Simulation summary

r2SCAN with HSE06 band edges gives 3C-SiC(110) contacted by WB2 (remark: this method failed its lab check) a Schottky barrier to the conduction band of 0.74 eV and a Schottky barrier to the valence band of 1.48 eV.